First-principles data

When WMo2N2 [I4/mmm] is calculated with PBE, the cell volume per atom is 11.3 A^3/atom.

When sodium iron fluoride (NaFe2F6) [P2] is calculated with r2SCAN+U (remark: the magnetic order is undecided), the highest magnetic moment on any atom is 4.04 μB, the saturation magnetization is 0.00 T and the energy of the lowest non-ferromagnetic order relative to the ferromagnetic state is -27.3 meV per magnetic atom.

When NaMo3S6 [P6322] is calculated with r2SCAN+rVV10, the cell volume per atom is 19.6 A^3/atom.

When nickel cobalt oxide (NiCo2O6) [C2/m] is calculated with r2SCAN+U, the magnetic moment is 0.00 μ_B/atom.

We ran r2SCAN on FN4U5 [I4/m] (NM calculation) and found that its cell volume per atom is 14.3 A^3/atom.

When BiN3O [P4/nmm] is calculated with r2SCANh, the computed smallest valence-to-conduction band separation at the same k-point is 3.36 eV, the computed band gap in the presence of spin-orbit coupling is 2.64 eV, the crystallographic density D_x is 5.56 g/cc and the energy above the convex hull of competing phases is 411 meV per atom.

When ZnInAlTe4 [I-4] is calculated with HSE06, the magnetic moment is 0.00 μ_B/atom.

When CaThAl4 [P6/mmm] is calculated with r2SCAN, the crystallographic density D_x is 4.33 g/cc, the cohesive energy E_c is 4.09 eV per atom and the total density of states (TDOS) at E_F is 0.35 per eV per atom.

When K3AlO3 [C2/m] is calculated with r2SCAN, the computed bandgap energy is 3.65 eV.

We ran r2SCAN on LuCo2 intermetallic [P63/mmc] and found that its highest magnetic moment on any atom is 1.68 μB, its saturation magnetization is 0.68 T, its magnitude of the spin polarisation P at the Fermi energy is 44 % and its energy of the lowest non-ferromagnetic order relative to the ferromagnetic state is 59 meV per magnetic atom.

We ran r2SCAN on actinium platinum germanide (AcPtGe) [P-6m2] and found that its crystallographic density D_x is 11.05 g/cc, its energy above the convex hull of competing phases is 30 meV per atom, its cohesive energy E_c is 5.50 eV per atom and its total density of states (TDOS) at E_F is 0.75 per eV per atom.

We ran r2SCAN+U on F2OV [Cc] and found that its cell volume per atom is 12.6 A^3/atom.

When O4SiTh [I41/a] is calculated with PBE, the computed smallest valence-to-conduction band separation at the same k-point is 4.68 eV.

When EuGeLi2Se4 [I-42m] is calculated with r2SCAN, the crystallographic density D_x is 4.85 g/cc, the energy above the convex hull of competing phases is -11 meV per atom and the cohesive energy E_c is 3.70 eV per atom.

When AsHg3S3Sb [P3] is calculated with HSE06, the computed smallest valence-to-conduction band separation at the same k-point is 2.42 eV and the computed band gap in the presence of spin-orbit coupling is 2.04 eV.

We ran PBE on AlO3Sb [P-31m] and found that its crystallographic density D_x is 3.36 g/cc, its energy above the convex hull of competing phases is 1 meV per atom and its cohesive energy E_c is 5.25 eV per atom.

When CaZn intermetallic [Pnma] is calculated with r2SCAN+rVV10, the computed bandgap energy is 0.00 eV.

When HoSF [P4/nmm] is calculated with PBE (remark: 4f moments left out), the magnetic moment is 0.00 μ_B/atom.

We ran r2SCAN on barium cobalt iron oxide (Ba3CoFe2O9) [P63mc] and found that its magnetic moment is 0.00 μ_B/atom.

We ran PBE on MgZnGe [P4/nmm] and found that its cell volume per atom is 18.6 A^3/atom.

We ran r2SCAN on LiMgAu intermetallic [Pnma] and found that its magnetic moment is 0.00 μ_B/atom.

When KAgF2 [Fd-3m] is calculated with r2SCAN, the cell volume per atom is 16.6 A^3/atom.

When magnesium nickel titanium oxide (MgNiTi2O6) [R-3] is calculated with r2SCAN+U, the cell volume per atom is 10.2 A^3/atom.

We ran r2SCAN+U on nickel manganese fluoride (Ni2Mn3F10) [C2/m] and found that its highest magnetic moment on any atom is 4.26 μB, its saturation magnetization is 0.71 T and its energy of the lowest non-ferromagnetic order relative to the ferromagnetic state is -30 meV per magnetic atom.

We ran r2SCAN+rVV10 on NaHg2O2I [Cccm] and found that its enthalpy of formation is -0.84 eV per atom.

We ran PBE on F4STb2 [R-3m] and found that its crystallographic density D_x is 7.12 g/cc and its energy above the convex hull of competing phases is 42 meV per atom.

We ran PBEsol on lanthanum manganese oxide (La4Mn3O12) [I4/m] and found that its enthalpy of formation is -2.67 eV per atom.

We ran r2SCAN on rubidium potassium aluminum oxide (RbK2AlO3) [C2/m] and found that its magnetic moment is 0.00 μ_B/atom.

When lithium manganese fluoride (LiMn2F6) [Pc] is calculated with r2SCAN+U, the highest magnetic moment on any atom is 4.11 μB, the saturation magnetization is 0.00 T and the energy of the lowest non-ferromagnetic order relative to the ferromagnetic state is -9.4 meV per magnetic atom.

We ran r2SCAN+rVV10 on CrO(OH) [Pmn21] and found that its enthalpy of formation is -1.98 eV per atom. As measured, Cr2O3(H2O) (phase not stated) has a formation enthalpy of -358 kcal/mol (298 K).

We ran r2SCAN on lutetium protactinium arsenide (LuPaAs2) [P4/nmm] and found that its crystallographic density D_x is 9.80 g/cc, its energy above the convex hull of competing phases is 16 meV per atom, its cohesive energy E_c is 5.54 eV per atom and its total density of states (TDOS) at E_F is 0.65 per eV per atom.

When Ni2ZnSn intermetallic [Fm-3m] is calculated with PBE, the enthalpy of formation is -0.18 eV per atom.